Computed values

With r2SCAN on r2SCAN+rVV10 geometries, we obtain for a C atom (in C2H6HfO2; bonded to 3 H and O; C-O 1.43 Å) of the adsorbed product of the step O-H* + O-Hf(OMe)3* → (O)2Hf(OMe)2* + MeOH (earlier: Hf(OMe)4 monomer binds at O-H and loses OMe as MeOH) on hydroxylated monoclinic HfO2(-111), with 2.3 terminal OH and 2.3 bridging OH per nm² (coverage 0.76 per nm²) (remark: the product may have lower forms) a Bader charge of C (ground state) of 0.48 e, a Bader charge of C (with the core hole, counting its charge) of -0.60 e and an adsorbate's gain of Bader electrons with the core hole (which overstates the charge transfer) of 0.18. Calculations on a C atom (in C5H3F6O2; bonded to 2 C and O) of reacted hexafluoroacetylacetone (enol) (turned into C5H3F6O2 (with H from the slab, on Si)) on hydrogen-passivated Si(111) surface with one H per outermost Si atom (at a coverage of 0.87/nm²) with r2SCAN on r2SCAN+rVV10 geometries (remark: other products may be lower) yield a Bader charge of C (ground state) of 0.41 e, a Bader charge of C (with the core hole, counting its charge) of -0.54 e and an adsorbate's gain of Bader electrons with the core hole (which overstates the charge transfer) of 0.12.